Simulation summary

When Cd substituting for Cu (site 1 of 4) in Pt4PdCu7 (P-3m1) (3.57% Cd) is calculated with HSE, the average DOS within approximately ±0.4 eV of the Fermi level is 0.280 states/eV per atom.
We ran GGA-PBEsol on ruthenium substituting for zirconium (8-fold site) in Mn5Si3-type Zr5Si3 (P6_3/mcm) (10% Ru-doped) and found that its average DOS within approximately ±0.4 eV of the Fermi level is 0.576 states/eV per atom.
We ran GGA-PBEsol on arsenic substituting for phosphorus in Y2Pd6P3 (P31m) (1/9 substitution) and found that its average DOS within approximately ±0.4 eV of the Fermi level is 0.418 states/eV per atom.
When silicon substituting for indium in Ni3Sn-type Ti3In (1/6 substitution) is calculated with r²SCAN, the average DOS within approximately ±0.4 eV of the Fermi level is 1.031 states/eV per atom.
When a neutral C interstitial in Pt5Cu (P4/mmm) (24-atom cell) is calculated with HISS, the average DOS within approximately ±0.4 eV of the Fermi level is 0.740 states/eV per atom.
We ran TM on La3Ir2 (R-3) and found that its average DOS within approximately ±0.4 eV of the Fermi level is 0.799 states/eV per atom.
When Pt3TiNi2Al9 (R3) is calculated with DFT-LDA, the average DOS within approximately ±0.4 eV of the Fermi level is 0.435 states/eV per atom and the mixing enthalpy with respect to P3m1 PtNiAl3 and P3m1 PtTiAl3 is 67.93 meV/atom.
When Sr7In3O2 (P2/m) is calculated with vdW-DF, the average DOS within approximately ±0.4 eV of the Fermi level is 0.468 states/eV per atom.
We ran HSE12 on tellurium substituting for sulfur (site 1 of 2) in 4Hb-tantalum disulfide (P6_3/mmc) (1/24 substitution) and found that its average DOS within approximately ±0.4 eV of the Fermi level is 0.402 states/eV per atom.
We ran GGA-PBEsol on a neutral vacant nitrogen site in Ta2CN (P-6m2) (supercell of 36 atoms) and found that its average DOS within approximately ±0.4 eV of the Fermi level is 0.488 states/eV per atom.
We ran r²SCAN on a neutral Hf vacancy in Hf3RhCo2Al3 (P31m) (27-atom cell) and found that its average DOS within approximately ±0.4 eV of the Fermi level is 0.656 states/eV per atom.
When gallium substituting for aluminum in G-phase MnAl12 (1/24 substitution) is calculated with GGA-PBEsol, the average DOS within approximately ±0.4 eV of the Fermi level is 0.314 states/eV per atom.
We ran r2SCAN+SOC on neutral interstitial nitrogen in Pt2Pd9Cu (P4/mmm) (supercell of 48 atoms) and found that its average DOS within approximately ±0.4 eV of the Fermi level is 1.286 states/eV per atom.
When GaGeSb (R-3m) is calculated with GGA-PBEsol, the average DOS within approximately ±0.4 eV of the Fermi level is 0.132 states/eV per atom.
When Ag11AuSn4 (Pm) (far pair) is calculated with HSE (remark: doubtful), the average DOS within approximately ±0.4 eV of the Fermi level is 0.250 states/eV per atom.
We ran vdW-DF-C09 on a neutral rhodium antisite on the tungsten site (site 2 of 2) in WIr2Rh (Amm2) (supercell of 32 atoms) and found that its average DOS within approximately ±0.4 eV of the Fermi level is 0.764 states/eV per atom.
When a neutral titanium antisite on the silicon site (next to 2 Si, 4 Ta and 2 V) in TiTa2VSi8 (C2) (supercell of 36 atoms) is calculated with rev-vdW-DF2, the average DOS within approximately ±0.4 eV of the Fermi level is 0.466 states/eV per atom.
We ran GGA-PBEsol on cobalt substituting for nickel (next to 3 Ge, 3 Ni, 1 Pt and 3 Si) in Pt3Ni5Ge3Si5 (Cm) (1/10 substitution) and found that its average DOS within approximately ±0.4 eV of the Fermi level is 0.308 states/eV per atom.
We ran vdW-DF-C09 on Lu substituting for La (12-fold site) in La4O (R-3m) (1 in 28) and found that its average DOS within approximately ±0.4 eV of the Fermi level is 1.021 states/eV per atom.
We ran SOGGA on ScHfZr6 (Amm2) and found that its average DOS within approximately ±0.4 eV of the Fermi level is 1.028 states/eV per atom.
We ran GGA-PBEsol on gold substituting for palladium in V6PdSb (Pm-3) (1/4 substitution) and found that its average DOS within approximately ±0.4 eV of the Fermi level is 1.346 states/eV per atom, its total spin moment per cell is 0.000 μB and its highest spin magnetic moment among all atomic sites is 0.000 μB.
When Y3CuZnAg (I4/mmm) is calculated with AM05, the average DOS within approximately ±0.4 eV of the Fermi level is 0.893 states/eV per atom.
When a neutral vacant nickel site (12-fold site) in ZrNi5As (P4/mmm) (supercell of 28 atoms) is calculated with optB86b-vdW, the average DOS within approximately ±0.4 eV of the Fermi level is 0.473 states/eV per atom.
We ran rSCAN on Ti3Si2 (P4/mbm) and found that its average DOS within approximately ±0.4 eV of the Fermi level is 0.749 states/eV per atom.